Calculated properties

rMS-RPBEl run on VW2 (P21/m) finished: reflectance at 589 nm = 57.06 %, k (589 nm) = 3.517, index of refraction at 193 nm = 1.144, k (193 nm) = 3.127